Calculated properties

Within r²SCAN+rVV10, Cs2Hg3S4 in Ibam is found to have a heat of formation of -0.75 eV per atom.